Calculated properties

formula & case & method & isotropic ¹⁴N hyperfine coupling a [MHz] & axial ¹⁴N hyperfine coupling b (A∥ = a + 2b) [MHz] & quadrupole coupling eQVzz/h of ¹⁴N [MHz] & field-gradient asymmetry η & net spin on the atom (in its Voronoi cell) [electrons] & net s spin on the atom (in its PAW sphere) [electrons] \\
\hline
aluminum nitride & Ca substituting for Al (Ca_Al), charge +1, spin 1, about Cs symmetry, nucleus: N with 3 Al at 1.91 to 1.94 Å and 1 Ca at 2.23 Å, with the most spin, mean of 2 alike & HSE06 hybrid DFT & 11.2 & 17.9 & 5.24 & 0.02 & 0.755 & 0.018 \\